DFT results

DFT (r2SCAN) gives triclinic CaSc8SiS10 [P-1] a modulus of rigidity of 53 GPa and a modulus of elasticity of 128 GPa. DFT (r2SCAN) gives Hf2MoSi2 [P4/mbm] a modulus of rigidity of 118 GPa and a modulus of elasticity of 292 GPa. DFT (r2SCAN) predicts that hexagonal BaPt5 [P6/mmm] has a modulus of rigidity of 67 GPa and a modulus of elasticity of 177 GPa. r²SCAN+U+rVV10 predicts that KGdCu2O4 [P4/mmm] has a modulus of rigidity of 62 GPa and a modulus of elasticity of 155 GPa. DFT (r2SCAN) gives cubic Mg2Co12Ni8AlB6 [F-43m] a modulus of rigidity of 106 GPa and a modulus of elasticity of 271 GPa. DFT (r2SCAN) gives cubic LiZr3Pt2N [Fd-3m] a modulus of rigidity of 77 GPa and a modulus of elasticity of 201 GPa. DFT (r2SCAN) predicts that tetragonal Ti2Ni4Pd5Al [P4/mmm] has a modulus of rigidity of 89 GPa and a modulus of elasticity of 232 GPa. r²SCAN+U+rVV10 predicts that rhombohedral Ti3W(PO4)6 [R3] has a modulus of rigidity of 40 GPa and a modulus of elasticity of 95 GPa. r²SCAN+rVV10 predicts that Ba2BiInSe5 [Pnma] has a modulus of rigidity of 16 GPa and a modulus of elasticity of 42 GPa. r²SCAN+D4 predicts that trigonal GeSi4Cl2 [P-3m1] has a modulus of rigidity of 22 GPa and a modulus of elasticity of 55 GPa. r²SCAN+rVV10 gives tetragonal Li2ZnGeTe4 [I-42m] a modulus of rigidity of 13 GPa and a modulus of elasticity of 35 GPa. DFT (r2SCAN) predicts that orthorhombic CaHf2N3 [Fddd] has a modulus of rigidity of 166 GPa and a modulus of elasticity of 395 GPa.